Simulation summary

When an unsupported (111) film with a thickness of 1.42 nm, made of elemental silver (Fm-3m, No. 225) (6 atomic layers, 300 K, current along [1-21]) is calculated with PBEsol + non-self-consistent spin-orbit coupling on rescaled r2SCAN geometries (remark: not checked against measurements), the width-normalised ballistic conductance for a chemical potential shift of -0.2 eV is 15.5 G₀/nm, the width-normalised ballistic conductance for a chemical potential shift of -0.1 eV is 15.4 G₀/nm, the width-normalised ballistic conductance for a chemical potential shift of +0.1 eV is 15.9 G₀/nm and the width-normalised ballistic conductance for a chemical potential shift of +0.2 eV is 16.3 G₀/nm.
We ran PBEsol on rescaled r2SCAN geometries on an unsupported (100) film with a thickness of 0.77 nm, made of nickel monosilicide (Pnma, No. 62) (12 atomic layers, both faces Si-terminated and cut 0.87 Å above the next Ni layer, with 5.4 O atoms/nm² adsorbed in an ordered layer on the top face, 300 K, current along [010]) (remark: not checked against measurements) and found that its width-normalised ballistic conductance for a chemical potential shift of -0.2 eV is 6.88 G₀/nm, its width-normalised ballistic conductance for a chemical potential shift of -0.1 eV is 7.31 G₀/nm, its width-normalised ballistic conductance for a chemical potential shift of +0.1 eV is 5.94 G₀/nm and its width-normalised ballistic conductance for a chemical potential shift of +0.2 eV is 5.86 G₀/nm.
We ran PBEsol + non-self-consistent spin-orbit coupling on rescaled r2SCAN geometries on a free-standing 1.09 nm thick (110) film of Ir (Fm-3m) (8 atomic layers, with 9.5 H atoms/nm² adsorbed in an ordered layer on the top face, 300 K, current along [1-10]) (remark: not checked against measurements) and found that its width-normalised Sharvin conductance GSh/W is 20.9 G₀/nm, its specific ballistic conductance Gb/A is 1.50 ×10¹⁵ S/m², its bulk-normalized ballistic conductance per area is 0.771 and its (σ/τ)/(σ/τ)_bulk at equal constant τ is 0.509.
When an unsupported (0001) film with a thickness of 1.71 nm, made of ruthenium metal (P63/mmc, No. 194) (8 atomic layers, with 7.9 F atoms/nm² adsorbed in an ordered layer on the top face, 300 K, current along [1-100]) is calculated with RPBE on rescaled r2SCAN geometries (remark: not checked against measurements), the width-normalised ballistic conductance for a chemical potential shift of -0.2 eV is 29.7 G₀/nm, the width-normalised ballistic conductance for a chemical potential shift of -0.1 eV is 30.3 G₀/nm, the width-normalised ballistic conductance for a chemical potential shift of +0.1 eV is 30.3 G₀/nm and the width-normalised ballistic conductance for a chemical potential shift of +0.2 eV is 31.7 G₀/nm.
We ran r²SCAN on an unsupported (110) film with a thickness of 0.27 nm, made of metallic rhodium (Fm-3m, No. 225) (2 atomic layers, 300 K, current along [001]) (remark: not checked against measurements) and found that its width-normalised ballistic conductance for a chemical potential shift of -0.2 eV is 4.38 G₀/nm, its width-normalised ballistic conductance for a chemical potential shift of -0.1 eV is 4.51 G₀/nm, its width-normalised ballistic conductance for a chemical potential shift of +0.1 eV is 5.60 G₀/nm and its width-normalised ballistic conductance for a chemical potential shift of +0.2 eV is 6.23 G₀/nm.
We ran r²SCAN on a free-standing 1.12 nm thick (10-10) film of MoP (P-6m2) (8 atomic layers, unlike faces with the top one P-terminated, with 9.7 F atoms/nm² adsorbed in an ordered layer on the top face, 300 K, current along [0001]) (remark: not checked against measurements) and found that its width-normalised ballistic conductance for a chemical potential shift of -0.2 eV is 9.70 G₀/nm, its width-normalised ballistic conductance for a chemical potential shift of -0.1 eV is 7.42 G₀/nm, its width-normalised ballistic conductance for a chemical potential shift of +0.1 eV is 7.60 G₀/nm and its width-normalised ballistic conductance for a chemical potential shift of +0.2 eV is 7.81 G₀/nm.
When an unsupported (110) film with a thickness of 0.4 nm, made of cobalt aluminide (Pm-3m, No. 221) (2 atomic layers, 300 K, current along [1-10]) is calculated with r2SCAN on rescaled PBEsol geometries (remark: not checked against measurements; functionals differ widely on its moments), the width-normalised Sharvin conductance GSh/W is 5.23 G₀/nm, the specific ballistic conductance Gb/A is 1.02 ×10¹⁵ S/m², the bulk-normalized ballistic conductance per area is 2.68, the (σ/τ)/(σ/τ)_bulk at equal constant τ is 3.10 and the percentage of ballistic conductance carried by majority-spin electrons is 55 %.
When an unsupported (110) film with a thickness of 1.81 nm, made of molybdenum disilicide (I4/mmm, No. 139) (8 atomic layers, with 5.6 H atoms/nm² adsorbed in an ordered layer on the top face, 300 K, current along [1-1-1]) is calculated with r²SCAN (remark: not checked against measurements), the width-normalised Sharvin conductance GSh/W is 5.27 G₀/nm, the specific ballistic conductance Gb/A is 0.225 ×10¹⁵ S/m², the bulk-normalized ballistic conductance per area is 1.67, the (σ/τ)/(σ/τ)_bulk at equal constant τ is 1.24 and the fraction of the adsorbate-free film's ballistic conductance along the same lattice direction is 0.824.
When a free-standing 0.94 nm thick (110) film of Ta (Im-3m) (4 atomic layers, 300 K, current along [1-1-1]) is calculated with PBEsol on rescaled r2SCAN geometries (remark: not checked against measurements), the width-normalised ballistic conductance for a chemical potential shift of -0.2 eV is 18.7 G₀/nm, the width-normalised ballistic conductance for a chemical potential shift of -0.1 eV is 17.5 G₀/nm, the width-normalised ballistic conductance for a chemical potential shift of +0.1 eV is 15.8 G₀/nm and the width-normalised ballistic conductance for a chemical potential shift of +0.2 eV is 14.9 G₀/nm.
When a free-standing 1.17 nm thick (001) film of TaAs (I41md) (8 atomic layers, unlike faces with the top one Ta-terminated, 300 K, current along the less conductive in-plane <100> axis) is calculated with RPBE on rescaled r2SCAN geometries (remark: not checked against measurements; a lower magnetic state may have been missed), the width-normalised Sharvin conductance GSh/W is 4.04 G₀/nm, the specific ballistic conductance Gb/A is 0.264 ×10¹⁵ S/m², the bulk-normalized ballistic conductance per area is 6.53, the (σ/τ)/(σ/τ)_bulk at equal constant τ is 4.31 and the percentage of ballistic conductance carried by majority-spin electrons is 54 %.
When an unsupported (111) film with a thickness of 0.73 nm, made of molybdenum (Im-3m, No. 229) (8 atomic layers, with 5.8 N atoms/nm² adsorbed in an ordered layer on the top face, 300 K, current along [1-21]) is calculated with PBEsol on rescaled r2SCAN geometries (remark: not checked against measurements), the width-normalised ballistic conductance for a chemical potential shift of -0.2 eV is 6.20 G₀/nm, the width-normalised ballistic conductance for a chemical potential shift of -0.1 eV is 6.10 G₀/nm, the width-normalised ballistic conductance for a chemical potential shift of +0.1 eV is 3.73 G₀/nm and the width-normalised ballistic conductance for a chemical potential shift of +0.2 eV is 5.16 G₀/nm.
We ran RPBE on rescaled r2SCAN geometries on an unsupported (111) film with a thickness of 1.84 nm, made of cobalt disilicide (Fm-3m, No. 225) (18 atomic layers, both faces Si-terminated and cut 0.77 Å above the next Co layer, with 8.2 H atoms/nm² adsorbed in an ordered layer on the top face, 300 K, current along [10-1]) (remark: not checked against measurements) and found that its width-normalised ballistic conductance for a chemical potential shift of -0.2 eV is 17.7 G₀/nm, its width-normalised ballistic conductance for a chemical potential shift of -0.1 eV is 16.2 G₀/nm, its width-normalised ballistic conductance for a chemical potential shift of +0.1 eV is 15.3 G₀/nm and its width-normalised ballistic conductance for a chemical potential shift of +0.2 eV is 14.1 G₀/nm.
When an unsupported (100) film with a thickness of 2.41 nm, made of cobalt monosilicide (P213, No. 198) (44 atomic layers, both faces Co/Si-terminated and cut 0.87 Å above the next Co/Si layer, 300 K, current along the more conductive in-plane <100> axis) is calculated with PBEsol on rescaled r2SCAN geometries (remark: not checked against measurements; functionals differ widely on its moments), the width-normalised Sharvin conductance GSh/W is 6.34 G₀/nm, the specific ballistic conductance Gb/A is 0.203 ×10¹⁵ S/m², the bulk-normalized ballistic conductance per area is 2.69 and the (σ/τ)/(σ/τ)_bulk at equal constant τ is 2.26.
We ran PBEsol on rescaled r2SCAN geometries on an unsupported (110) film with a thickness of 1.06 nm, made of intermetallic IrAl (Pm-3m, No. 221) (5 atomic layers, with 7.9 O atoms/nm² adsorbed in an ordered layer on the top face, 300 K, current along [001]) (remark: not checked against measurements) and found that its width-normalised ballistic conductance for a chemical potential shift of -0.2 eV is 10.1 G₀/nm, its width-normalised ballistic conductance for a chemical potential shift of -0.1 eV is 10.2 G₀/nm, its width-normalised ballistic conductance for a chemical potential shift of +0.1 eV is 9.96 G₀/nm and its width-normalised ballistic conductance for a chemical potential shift of +0.2 eV is 9.70 G₀/nm.
We ran r²SCAN on an unsupported (10-10) film with a thickness of 0.51 nm, made of tungsten carbide (P-6m2, No. 187) (4 atomic layers, unlike faces with the top one C-terminated, 300 K, current along [1-210]) (remark: not checked against measurements; magnetic here, unlike the bulk, perhaps spuriously; functionals differ widely on its moments) and found that its width-normalised ballistic conductance for a chemical potential shift of -0.2 eV is 9.69 G₀/nm, its width-normalised ballistic conductance for a chemical potential shift of -0.1 eV is 8.97 G₀/nm, its width-normalised ballistic conductance for a chemical potential shift of +0.1 eV is 8.15 G₀/nm and its width-normalised ballistic conductance for a chemical potential shift of +0.2 eV is 7.77 G₀/nm.
We ran RPBE on rescaled r2SCAN geometries on an unsupported (111) film with a thickness of 0.71 nm, made of scandium trialuminide (Pm-3m, No. 221) (3 atomic layers, with 3.5 Cl atoms/nm² adsorbed in an ordered layer on the top face, 300 K, current along [10-1]) (remark: not checked against measurements) and found that its width-normalised ballistic conductance for a chemical potential shift of -0.2 eV is 3.43 G₀/nm, its width-normalised ballistic conductance for a chemical potential shift of -0.1 eV is 2.49 G₀/nm, its width-normalised ballistic conductance for a chemical potential shift of +0.1 eV is 3.52 G₀/nm and its width-normalised ballistic conductance for a chemical potential shift of +0.2 eV is 3.21 G₀/nm.
We ran r²SCAN on an unsupported (010) film with a thickness of 0.62 nm, made of titanium disilicide (Fddd, No. 70) (with a the shortest axis and c the longest, 9 atomic layers, both faces Si-terminated and cut 0.72 Å above the next Ti layer, with 4.9 Cl atoms/nm² adsorbed in an ordered layer on the top face, 300 K, current along [100]) (remark: not checked against measurements) and found that its width-normalised Sharvin conductance GSh/W is 2.33 G₀/nm, its specific ballistic conductance Gb/A is 0.292 ×10¹⁵ S/m², its bulk-normalized ballistic conductance per area is 0.436, its (σ/τ)/(σ/τ)_bulk at equal constant τ is 0.229 and its fraction of the adsorbate-free film's ballistic conductance along the same lattice direction is 0.579.
We ran RPBE on rescaled r2SCAN geometries on an unsupported (110) film with a thickness of 2.28 nm, made of copper (Fm-3m, No. 225) (18 atomic layers, 300 K, current along [1-10]) (remark: not checked against measurements) and found that its width-normalised Sharvin conductance GSh/W is 33.5 G₀/nm, its specific ballistic conductance Gb/A is 1.11 ×10¹⁵ S/m², its bulk-normalized ballistic conductance per area is 0.994 and its (σ/τ)/(σ/τ)_bulk at equal constant τ is 0.948.
We ran RPBE on rescaled r2SCAN geometries on an unsupported (010) film with a thickness of 0.18 nm, made of dinickel silicide (Pnma, No. 62) (1 atomic layer, 300 K, current along [001]) (remark: not checked against measurements) and found that its width-normalised Sharvin conductance GSh/W is 2.56 G₀/nm, its specific ballistic conductance Gb/A is 1.05 ×10¹⁵ S/m², its bulk-normalized ballistic conductance per area is 1.79, its (σ/τ)/(σ/τ)_bulk at equal constant τ is 2.03 and its percentage of ballistic conductance carried by majority-spin electrons is 61 %.
When a free-standing 0.66 nm thick (111) film of ZrN (Fm-3m) (5 atomic layers, both faces Zr-terminated, 300 K, current along [10-1]) is calculated with PBEsol on rescaled r2SCAN geometries (remark: not checked against measurements), the width-normalised ballistic conductance for a chemical potential shift of -0.2 eV is 8.25 G₀/nm, the width-normalised ballistic conductance for a chemical potential shift of -0.1 eV is 7.96 G₀/nm, the width-normalised ballistic conductance for a chemical potential shift of +0.1 eV is 3.96 G₀/nm and the width-normalised ballistic conductance for a chemical potential shift of +0.2 eV is 5.54 G₀/nm.
When an unsupported (110) film with a thickness of 1.2 nm, made of titanium mononitride (Fm-3m, No. 225) (8 atomic layers, 300 K, current along [1-10]) is calculated with PBEsol on rescaled r2SCAN geometries (remark: not checked against measurements), the width-normalised Sharvin conductance GSh/W is 11.7 G₀/nm, the specific ballistic conductance Gb/A is 0.764 ×10¹⁵ S/m², the bulk-normalized ballistic conductance per area is 0.602 and the (σ/τ)/(σ/τ)_bulk at equal constant τ is 0.336.
When an unsupported (112) film with a thickness of 0.45 nm, made of niobium arsenide (I41md, No. 109) (4 atomic layers, unlike faces with the top one Nb-terminated, 300 K, current along [1-10]) is calculated with r²SCAN (remark: not checked against measurements), the width-normalised ballistic conductance for a chemical potential shift of -0.2 eV is 2.35 G₀/nm, the width-normalised ballistic conductance for a chemical potential shift of -0.1 eV is 0.514 G₀/nm, the width-normalised ballistic conductance for a chemical potential shift of +0.1 eV is 0.316 G₀/nm and the width-normalised ballistic conductance for a chemical potential shift of +0.2 eV is 1.30 G₀/nm.
We ran r2SCAN on rescaled PBEsol geometries on a free-standing 2.2 nm thick (111) film of Co (Fm-3m) (11 atomic layers, 300 K, current along [10-1]) (remark: not checked against measurements) and found that its width-normalised ballistic conductance for a chemical potential shift of -0.2 eV is 32.5 G₀/nm, its width-normalised ballistic conductance for a chemical potential shift of -0.1 eV is 32.6 G₀/nm, its width-normalised ballistic conductance for a chemical potential shift of +0.1 eV is 32.8 G₀/nm and its width-normalised ballistic conductance for a chemical potential shift of +0.2 eV is 33.6 G₀/nm.
When an unsupported (100) film with a thickness of 3 nm, made of nickel monoaluminide (Pm-3m, No. 221) (21 atomic layers, both faces Al-terminated, 300 K, current along [010]) is calculated with RPBE on rescaled r2SCAN geometries (remark: not checked against measurements), the width-normalised ballistic conductance for a chemical potential shift of -0.2 eV is 38.0 G₀/nm, the width-normalised ballistic conductance for a chemical potential shift of -0.1 eV is 37.8 G₀/nm, the width-normalised ballistic conductance for a chemical potential shift of +0.1 eV is 38.5 G₀/nm and the width-normalised ballistic conductance for a chemical potential shift of +0.2 eV is 38.0 G₀/nm.
We ran RPBE on rescaled r2SCAN geometries on a free-standing 0.63 nm thick (110) film of RuAl (Pm-3m) (3 atomic layers, with 7.9 Cl atoms/nm² adsorbed in an ordered layer on the top face, 300 K, current along [1-10]) (remark: not checked against measurements; functionals differ widely on its moments; the adsorbed atoms are so close that they probably repel and overlap) and found that its width-normalised Sharvin conductance GSh/W is 4.05 G₀/nm, its specific ballistic conductance Gb/A is 0.489 ×10¹⁵ S/m², its bulk-normalized ballistic conductance per area is 0.369, its (σ/τ)/(σ/τ)_bulk at equal constant τ is 0.251 and its fraction of the adsorbate-free film's ballistic conductance along the same lattice direction is 0.559.